According to r2SCAN+D3(BJ)-ATM, CaMgZn2Al (space group I-4m2) (+1.5% biaxial strain in the (001) plane) has an electronic DOS in a window of about ±0.2 eV centered on the Fermi energy of 0.455 states/eV per atom and a mean in-plane stress (negative in compression) of 1.173 GPa.